DFT results

crystal & system & method & remark & axial hyperfine parameter b of ⁹¹Zr (defined by A∥ = a + 2b) [MHz] \\
\hline
m-zirconium(IV) oxide & zinc replacing zirconium, charge -1, spin 1/2, about C1 symmetry, nucleus: Zr with 7 O at 2.06 to 2.28 Å, 2.13 Å from the atom with the most spin & DD-PBE0 on HSE06 geometries & this charge is never the stable one; the isotropic part lacks core polarization & 0.53 \\